formula & case & functional & remark & segregation energy from an interstitial site in bulk CuAl2 (negative if bound) (most stable site) [eV] \\
\hline
θ-CuAl2 (112)[1-10] symmetric tilt grain boundary containing interstitial N & one segregated atom for every 0.83 nm² of boundary & r2SCAN meta-GGA & not checked against measurements; it's nearly two separate defects in one place & -0.07 \\